DFT results

(111)-oriented silicon in which every top surface atom carries one H atom, etch step (*Si)GeH2Cl + HF(g) → *SiH + GeH2ClF(g) (HF breaking the last Ge-Si back bond), simulation box with 1.15 nm² in-plane area; HSE06-D3(BJ)//r2SCAN+rVV10 with a ωB97M-V cluster correction (remark: r2SCAN+rVV10 missed its lab check on barriers); activation energy Ea with respect to the adsorbed reactant state: 2.25 eV; ETS (relative to separated reactants): 1.98 eV; reverse activation barrier with respect to the adsorbed final state: 2.18 eV
a-SiO2 (4.1 OH/nm²), reaction O-H* + SiH(NMe2)3 → O-SiH(NMe2)2* + HNMe2 (SiH(NMe2)3 = tris(dimethylamino)silane), 1.45 nm² of surface per supercell; optB88-vdW//r2SCAN+rVV10 (remark: r2SCAN+rVV10 missed its lab check on barriers; one patch of a glass that a learned potential made; the slab has a lower form); reaction barrier from the adsorbed state: 0.68 eV; apparent activation energy relative to the separated reactants: -0.82 eV